Calculated properties

1. (010) LaIrIn2 surface (#63), slab thickness = 10.2 Å: HSE06 (remark: doubtful: it includes the strain energy of another functional's geometry) surface formation energy 0.9 J m-2
2. (110) LiScIrSb surface (#216), slab thickness = 9.0 Å: r²SCAN surface formation energy 1.1 J m-2
3. (001) Ca4IrCu surface (#15), slab thickness = 5.3 Å: HISS (remark: doubtful: it includes the strain energy of another functional's geometry) surface formation energy 0.4 J m-2
4. Ti6MoCo5 (Cmmm), (010) surface, 18.8 Å film: vdW-DF-C09 (remark: doubtful: it includes the strain energy of another functional's geometry) surface formation energy 2.6 J m-2
5. K2CdO2 (Pbcn), (010) surface, 9.2 Å film: PET-OMat-S (machine-learned potential) surface formation energy 0.5 J m-2
6. (001) MoRh2 surface (#62), slab thickness = 4.1 Å: HSE06 (remark: doubtful: it includes the strain energy of another functional's geometry) surface formation energy 2.9 J m-2
7. (010) Y3GaSe2 surface (#71), slab thickness = 5.7 Å: HSEsol (remark: doubtful: it includes the strain energy of another functional's geometry) surface formation energy 0.8 J m-2
8. TiPtAuCu (I-4m2), (100) surface, 7.8 Å film: r²SCAN+SOC (remark: doubtful: it includes the strain energy of another functional's geometry) surface formation energy 1.9 J m-2
9. (110) Y4HfN5 surface (#87), slab thickness = 16.0 Å: HSE06 (remark: doubtful: it includes the strain energy of another functional's geometry) surface formation energy 1.8 J m-2
10. (100) FeCoPt2 surface (#139), slab thickness = 9.4 Å: HSE06 (remark: doubtful: it includes the strain energy of another functional's geometry) surface formation energy 2.3 J m-2
11. (100) CaAu2GaAl surface (#119), slab thickness = 4.1 Å: PBEsol surface formation energy 1.1 J m-2
12. (11-20) FrRuF6 surface (#166), slab thickness = 8.1 Å: r²SCAN surface formation energy 0.1 J m-2